clean (0001) surface of ruthenium, surface Ru atom (bonded to 9 Ru, and to N of the adsorbate; level with the adsorbate-free surface's top heavy atom; one of 2 alike) beside the adsorbed product of the step SiMe3(NMe2) → SiMe3* + NMe2*, coverage 0.99 per nm²
functional: r2SCAN+rVV10
remark: the product may have lower forms
shortest Ru-Ru bond distance: 2.56 Å
longest Ru–Ru bond length: 2.77 Å
substrate–adsorbate bond distance d(Ru–N): 2.15 Å